Task: estimate the PBEsol on rescaled r²SCAN geometries result for cleavage along a (111) plane doped with Zn at Al sites in Al (Fm3̄m) (zinc sheet concentration 3.63/nm², equivalent to 1 in every 4 primitive planar cells, neutral supercell, split at an interlayer distance of 2.30 Å) (remark: the same calculation in r2SCAN missed its lab check).
Answer: change in the relaxed work of separation per Zn atom (its segregation energy from the crystal to the new surface, negative if it embrittles) -0.06 eV and relative change in the relaxed work of separation (from the pure crystal's) -1.9 %